DFT results

aluminum nitride (AlN), (110) surface slab, with a thickness of about 11 Å by GGA-PBEsol → ionization energy 5.62 eV
ordered Bi2P2Te0.5S2.5 [P2/m, No. 10] by SevenNet-l3i5 (machine-learned potential) (remark: doubtful: it relaxed to a cell whose proportions differ from the given one's by over 8%) → formation energy 0.05 eV atom⁻¹